## monoclinic zirconia, C_O–Nb_Zr, defect charge -2, O site with CN = 4, C1 point symmetry
RPBE at r2SCAN's lattice results
carbon–niobium bond distance in the defect center: 2.007 Å